According to r2SCAN+rVV10, a single Rh adatom on Si(111), with one CH3 on each top Si atom (no chemical reaction with the support) (remark: this method missed its lab check; may include a change of the surface itself; an atom lies within the surface) has an adatom binding energy E<sub>b</sub>, free-atom reference (positive = bound) of 4.70 eV.